At the DFT (LDA) level, tetragonal ZrHfN2O (#107) (remark: doubtful) shows a direction-averaged hole mass m_h (harmonic mean) of 0.566 m0.